DFT results

Formula; Space group; System; Theory; Remark; Defect formation energy [eV]
hexagonal RhLi; P-6m2, no. 187; Li(i)^{×} center, 36-atom cell, Li-rich; GGA-PBE; doubtful: it includes the strain energy of another functional's geometry; 1.42
trigonal Ga4Te3S; P3m1, no. 156; S(Te)^{×} center (site 2 of 3), 32-atom cell, from the pure elements; vdW-DF2; doubtful: it includes the strain energy of another functional's geometry; -1.36
monoclinic GaLiSiO4; C2/m, no. 12; H(i)^{×} center, 28-atom cell, from the pure elements; r²SCAN; -; 2.99
monoclinic YCBr; C2/m, no. 12; C(i)^{×} center, 24-atom cell, from the pure elements; vdW-DF-cx; doubtful: it includes the strain energy of another functional's geometry; 2.11